We ran r²SCAN ΔSCF on r²SCAN+rVV10 geometries on a surface Ru atom (bonded to 6 Al and 4 Ru, and to Cl of the adsorbate; 0.2 Å above the adsorbate-free surface's top heavy atom; one of 4 alike) beside intact adsorbed WCl5 on bare RuAl(110) (coverage 1.00 per nm²) (remark: its lab check passed, but had no case like this; at best metastable, as a reacted form is lower; may include a change of magnetic state) and found that its core-level Ru 3d5/2 binding-energy shift (relative to the substrate's own line) is 0.40 eV and its final-state (screening) part of the Ru 3d5/2 shift (relative to the substrate's own line) is -0.12 eV.